First-principles data

rhombohedral Mo$_4$W$_8$V(10$\bar{1}$1) (space group R$\bar{3}$m), 3.8 Å slab by PET-OMAD-S (machine-learned potential) -> surface energy γ 3.6 J m⁻²
tetragonal AlRh$_2$Mg$_2$(100) (space group P4/mbm), 9.4 Å slab by rMS-RPBEl (remark: doubtful: it includes the strain energy of another functional's geometry) -> surface energy γ 1.9 J m⁻²
monoclinic Zr$_2$Fe$_2$CSi$_2$(100) (space group C2/m), 4.0 Å slab by DFT (PBEsol) -> surface energy γ 3.1 J m⁻²
tetragonal CuRhMg$_4$(100) (space group I422), 9.5 Å slab by WC (remark: doubtful: it includes the strain energy of another functional's geometry) -> surface energy γ 1.5 J m⁻²
Pt3Ni2Au (space group P4/mmm), (110) surface, 7.7 Å film by DFT (r2SCAN) (remark: doubtful: it includes the strain energy of another functional's geometry) -> surface energy γ 1.9 J m⁻²
orthorhombic InTi$_2$(010) (space group Cmcm), 14.4 Å slab by DFT (r2SCAN) -> surface energy γ 1.5 J m⁻²
monoclinic In$_2$SeS(100) (space group P2/m), 18.5 Å slab by optPBE-vdW (remark: doubtful: it includes the strain energy of another functional's geometry) -> surface energy γ 0.7 J m⁻²
trigonal ZnHg$_2$STe$_2$(11$\bar{2}$0) (space group P3m1), 6.5 Å slab by DFT (r2SCAN) -> surface energy γ 0.2 J m⁻²
trigonal Ni$_8$Co$_3$Fe(10$\bar{1}$0) (space group P$\bar{3}$1m), 11.0 Å slab by DFT (PBEsol) -> surface energy γ 2.8 J m⁻²
tetragonal InNb$_3$(110) (space group P4/mmm), 12.0 Å slab by DFT (LDA) (remark: doubtful: it includes the strain energy of another functional's geometry) -> surface energy γ 2.1 J m⁻²
orthorhombic Sn$_2$BaO$_3$(001) (space group Imma), 15.4 Å slab by DFT (LDA) (remark: doubtful: it includes the strain energy of another functional's geometry) -> surface energy γ 0.4 J m⁻²
RhCo (space group C2/m), (001) surface, 8.6 Å film by DFT (PBEsol) -> surface energy γ 2.7 J m⁻²
tetragonal Al$_4$Ni$_2$PtIr(100) (space group I4mm), 6.1 Å slab by DFT (PBEsol) -> surface energy γ 1.8 J m⁻²
Fe5PtPdNi3 (space group Amm2), (010) surface, 5.4 Å film by SOGGA (remark: doubtful: it includes the strain energy of another functional's geometry) -> surface energy γ 2.7 J m⁻²
orthorhombic Sn$_2$ZnAg$_6$(110) (space group Immm), 11.4 Å slab by PET-OMat-S (machine-learned potential) -> surface energy γ 0.4 J m⁻²
Mn2FeAl3 (space group P4/mmm), (110) surface, 8.0 Å film by SevenNet-0 (machine-learned potential) -> surface energy γ 1.7 J m⁻²